Formula	Space group	Case	Method	Calculated minimum direct energy gap [eV]
BeCd4Se2Te3	Cm	+2% uniaxial strain along [001], other dimensions held	HSE06@PBE	1.232
AuLiTe4	P2/c, no. 13	-	PBEsol0	1.781